Computed values

crystal & system & theory & remark & result \\
\hline
gas-phase oxidative addition RhCp(CO) + SiH4 → RhH(SiH3)Cp(CO) & - & PBE0-D3(BJ)//ωB97X-D3(BJ) & the same calculation in ωB97M-V missed its lab check on transition metals' reaction enthalpies & reaction enthalpy ΔHr (298 K) -210.6 kJ/mol \\
gas-phase reaction Ru(chd)(CO)3 → Ru(chd)(CO)2 + CO & chd: 1,3-cyclohexadiene & rev-vdW-DF2//PBE0-D3(BJ) & the same calculation in ωB97M-V missed its lab check & heat of reaction, ΔH, at 298 K 174.7 kJ/mol \\
vapor-phase SiCl₂ insertion into a bond of SiCl(CH₃)₃ producing CH₃SiCl(CH₃)SiCl₂CH₃ & - & PW6B95-D3(BJ)//ωB97X-D3(BJ) & - & reaction enthalpy ΔHr (298 K) -144.1 kJ/mol \\
abstraction reaction Ni(dmap)2(g) + H(g) → Ni(CH₃N(CH₃)CH₂CH(CH₂)O)(dmap)(g) + H₂(g) & dmap: 1-dimethylamino-2-propoxide & PW6B95-D3(BJ)//ωB97X-D3(BJ) & the same calculation in ωB97M-V missed its lab check on transition metals' reaction enthalpies & reaction enthalpy ΔHr (298 K) -6.5 kJ/mol \\
gas-phase reaction B(vinyl)Cl2 → BHCl2 + C2H2 & - & ωB97M(2)//PBE0-D3(BJ) & not checked against measurements & ΔrH(298 K) 200.6 kJ/mol \\
gas-phase reaction Ta(OtBu)5 → Ta(OH)(OtBu)4 + Me2C=CH2 & - & ωB97M(2)//PBE0-D3(BJ) & not checked against measurements & ΔrH(298 K) 67.0 kJ/mol \\
gas-phase reaction Al(iPr-amd)(C2H5)2 → AlH(iPr-amd)(C2H5) + C2H4 & iPr-amd: N,N'-diisopropylacetamidinate & ωB97M(2)//PBE0-D3(BJ) & the same calculation in ωB97M-V missed its lab check & heat of reaction, ΔH, at 298 K 122.4 kJ/mol \\
gas-phase reaction La(OMe)3 + NH3 → La(NH2)(OMe)2 + MeOH & - & r2SCAN-D4//PBE0-D3(BJ) & not checked against measurements & ΔrH(298 K) 89.2 kJ/mol \\